Computed values

## reactant complex of the gas-phase protolysis MoHCp2F + HF → MoCp2F2 + H2, multiplicity = 1
r2SCAN-D4//ωB97X-D3(BJ) results
remark: not checked against measurements
enthalpy at 298 K relative to the separated reactants: -66.2 kJ/mol

## OH-terminated m-ZrO2(-111) (4.5 bridging OH nm⁻²), surface Zr atom (bonded to 6 O, and to C of the adsorbate; 1.6 Å below the adsorbate-free surface's top heavy atom) beside intact adsorbed CO, coverage 0.75 × 10¹⁴ cm⁻²
r2SCAN on r2SCAN+rVV10 geometries results
Bader charge of Zr (ground state): 2.62 e
Bader charge of Zr (with the core hole, counting its charge): 2.68 e

## ligand redistribution RhCl(CO)2(g) + GeH4(g) → RhH(CO)2(g) + GeH3Cl(g)
ωB97X-D3(BJ) results
Rh-H distance (new bond in the first product): 1.52 Å
Rh-H Mayer bond order (new bond in the first product): 0.92
Hirshfeld charge on the Rh in the first product: 0.08 e
Ge-Cl distance (new bond in the second product): 2.15 Å
Ge-Cl Mayer bond order (new bond in the second product): 1.01
Hirshfeld charge on the Ge in the second product: 0.33 e

## InGaZnO4 quenched into the amorphous state at 270 K ps⁻¹, O atom (bonded to 1 Ga and 2 Zn; to 1 Ga and 3 Zn without the defect; 2.72 Å from the defect) at an O vacancy with one H 3.6 Å away (charge -1; as H on metal; the missing O was bonded to 2 In and 1 Ga; the metals nearest to the vacant site are Zn at 1.5 Å, In at 1.9 Å, Zn at 2.1 Å, Zn at 2.6 Å and Ga at 3.0 Å)
r2SCAN results
remark: not checked against measurements; a learned potential made the glass; metals trap two of the electrons, and in HSE06 such forms are almost never as stable as charge +1; includes a lasting rearrangement of the glass; without the cell's charged background, about 0.2 eV higher per unit of positive charge; with the core hole its sign may differ
initial-state O 1s binding-energy shift (relative to its element's mean in the defect-free film): -0.47 eV
initial-state O 1s binding-energy shift (relative to the same atom without the defect): 0.22 eV

## cubic Y2O3 (Ia-3), Cu on Y's site, on the Y site with 6 O neighbours at a mean 2.28 Å, net spin 2 μB at charge +2 and 1 μB at charge +1
r2SCAN results
remark: the same atoms are lower as another defect; the spin is unsure; one charge would lose its carrier to a band; the host also self-traps holes; from an extrapolated curve; such barriers missed their lab check, and real ones can be far lower
classical capture barrier from the configuration-coordinate curves (hole capture at charge +1): 0.31 eV
Marcus capture barrier (hole capture at charge +1): 0.31 eV

## (-111) facet of monoclinic HfO2 hydroxylated to 2.3 terminal and 2.3 bridging OH sites per nm², band of the O-H stretch of hydrogen-bonded OH bonded to Hf and In (one mode per cell) at the reacting site after the step O-H* + InMe3 → O-InMe2* + CH4, 1.3 nm² per periodic cell
r2SCAN+rVV10 results
remark: noisy force constants; the product may have lower forms
Cartesian force constant between the bond's two atoms (along the bond): 47.4 eV/Å²

## gaseous Si(CF3)2, name: bis(trifluoromethyl)silicon
binary-encounter-Bethe (BEB) theory on G0W0 levels//ωB97X-D3(BJ) results
remark: not checked against measurements
electron energy at the peak of the ionization cross section: 106 eV

## HCOOH(ads) → HCOO(ads) + H(ads) on Ru(10-15) with 1.2 nm⁻² of preadsorbed 2,4-dimethylpentadienyl, 1.69 nm² cell, dmpd: 2,4-dimethylpentadienyl
r2SCAN+rVV10//rev-vdW-DF2 results
remark: the same calculation in rev-vdW-DF2 missed its lab check on clean surfaces' barriers; any barrier to entering the layer is left out
energy of the transition state relative to the gas-phase reactant: -1.04 eV

## non-crystalline In-Zn oxide of metal composition In:Zn = 1:2, O atom (bonded to 2 In and 1 Zn; 3.58 Å from the defect) at interstitial H (charge -1; as H on metal; nearest metals Zn at 1.7 Å, Zn at 2.0 Å, In at 2.0 Å, In at 2.8 Å and Zn at 3.3 Å)
HSE06 on r2SCAN geometries results
remark: such values missed their lab check; a learned potential made the glass; it may ionize in a larger cell; usually not the lowest form at this charge
quadrupole coupling C_Q of ¹⁷O: 4.72 MHz

## amorphous 3:2:1 indium-gallium-zinc oxide, H atom (neighbours Zn at 1.74 Å (which has 4 O), In at 1.94 Å (4 O); nearest O at 2.72 and 2.81 Å) at an O vacancy holding one H (charge 0; as H on metal; the missing O was bonded to 2 In, 1 Ga and 1 Zn; nearest metals Zn at 1.9 Å, Ga at 2.0 Å, In at 2.5 Å, In at 3.0 Å and In at 3.6 Å)
LAK on r2SCAN geometries results
remark: a learned potential made the glass; it may ionize in a larger cell; this form is never the stable one in HSE06
net s spin on the atom (in its PAW sphere): 0.022 electrons

## 4H-SiC (P63mc) with Mg on 1.56% of the C sites (7.6×10²⁰ cm⁻³), periodic array of neutral dopants, site beside 4 Si (hexagonal), at the undoped r2SCAN lattice, site symmetry m, no spin-orbit coupling
r2SCAN results
remark: not checked against measurements; another form is close in energy, and other methods may prefer it
shift of the valence band edge on doping (aligned at the host's cores): -0.087 eV
spectral weight kept by the valence band edge: 89 %
share of the valence band edge on Mg: 0.2 %
spin splitting of the valence band edge (minority minus majority): 0.017 eV
shift of the conduction band edge on doping (aligned at the host's cores): 0.094 eV
spectral weight kept by the conduction band edge: 84 %

## interstitial H at the coincidence interface of Al-terminated θ-CuAl2(001) with Ti(0001), one solute atom per 1.08 nm², matched at 3:15 surface cells, rotated by 15°, Ti strained by 0.1% and -3.6%
RPBE results
remark: the same calculation in r2SCAN missed its lab check; an idealized interface, with no sites tried inside the Ti; the partner has distorted; the interface was relaxed in a higher electronic state; the conductor would break within itself first; the fracture surfaces are metastable
Rice-Wang change in the work of separation per solute atom (negative if embrittling) (solute on the CuAl2 fracture surface): 0.47 eV

## GaN (gallium nitride), As–Mn defect pair (As(N)–Mn(Ga)), charge +1, spin 3/2, about Cs symmetry, nucleus: Ga with 4 N at 1.93 to 1.95 Å, 3.29 Å from the atom with the most spin, mean of 2 alike
r2SCAN on HSE06 geometries results
remark: the sign means little, as η is near 1
quadrupole coupling eQVzz/h of ⁶⁹Ga: 6.15 MHz

## gaseous Y(NH2)(NEtMe)2, name: amidobis(ethylmethylamido)yttrium
r2SCAN-D4//ωB97X-D3(BJ) results
remark: not checked against measurements
vertical ionization energy: 6.65 eV
adiabatic ionization energy (the cation is rearranged): 6.42 eV
adiabatic electron affinity: 0.44 eV
anion vertical detachment energy: 0.68 eV

## non-crystalline Ga-Zn oxide of metal composition Ga:Zn = 5:1, Ga atom (bonded to 5 O; 3.93 Å from the defect) at an O vacancy (charge +2; the missing O was bonded to 3 Ga; nearest metals Ga at 1.8 Å, Ga at 2.4 Å, Ga at 2.6 Å, Ga at 2.9 Å and Ga at 3.3 Å)
HSE06 on r2SCAN geometries results
remark: such values missed their lab check; a learned potential made the glass; includes a lasting rearrangement of the glass
quadrupole coupling C_Q of ⁷¹Ga: -29.0 MHz

## (001) SnF4 surface, reaction SnH2* + F* + H2(g) → SnH3* + HF(g) at a top Sn atom (originally bonded to 6 F), 1.65 nm² slab cell
HSE06-D3(BJ)//r2SCAN+rVV10 results
remark: not checked against measurements; a state may be metastable
reaction energy of the ligand's uptake: 1.00 eV